1. monoclinic Hf3TeSe2S3 (Cm, #8): r²SCAN+rVV10 density 6.66 g/cc, ΔE vs. competing phases 13 meV/atom, cohesive energy E_c 5.70 eV/atom
2. monoclinic Rb3HSe2O8 (C2/c, #15): r²SCAN+rVV10 density 3.90 g/cc, ΔE vs. competing phases -8 meV/atom, cohesive energy E_c 3.78 eV/atom
3. orthorhombic CdNa2S2 (Ibam, #72): r2SCAN meta-GGA density 3.13 g/cc, ΔE vs. competing phases 43 meV/atom, cohesive energy E_c 2.90 eV/atom
4. Na2Ni3O6 (Cm): r²SCAN+U density 4.61 g/cc, ΔE vs. competing phases 13 meV/atom
5. hexagonal Ni2Co13Gd3 (P6/mmm, #191): r2SCAN meta-GGA density 9.04 g/cc, ΔE vs. competing phases 28 meV/atom, cohesive energy E_c 4.69 eV/atom, density of states at the Fermi energy 0.93 per eV per atom
6. rhombohedral CrZnF6 (R-3, #148): r²SCAN+U density 4.02 g/cc, ΔE vs. competing phases -34 meV/atom
7. beta-Zn2BaAs2: r2SCAN meta-GGA density 6.02 g/cc, cohesive energy E_c 2.96 eV/atom, density of states at the Fermi energy 0.006 per eV per atom
8. hexagonal Co2Y2I (P63/mmc, #194): r2SCAN meta-GGA density 5.99 g/cc, ΔE vs. competing phases -25 meV/atom, cohesive energy E_c 4.38 eV/atom, density of states at the Fermi energy 0.38 per eV per atom
9. trigonal Ti2PtO6 (P-31m, #162): r²SCAN+rVV10 density 6.16 g/cc, ΔE vs. competing phases 212 meV/atom, cohesive energy E_c 5.94 eV/atom
10. L12 Ga3Sc: GGA-PBE density 6.04 g/cc, ΔE vs. competing phases -71 meV/atom, cohesive energy E_c 3.49 eV/atom, density of states at the Fermi energy 0.49 per eV per atom
11. Y5Mo2O12 (C2/m): r2SCAN meta-GGA density 5.50 g/cc, ΔE vs. competing phases -34 meV/atom, cohesive energy E_c 6.82 eV/atom
12. Ca2Hf3O8 (C2/m): r2SCAN meta-GGA density 6.75 g/cc, cohesive energy E_c 7.16 eV/atom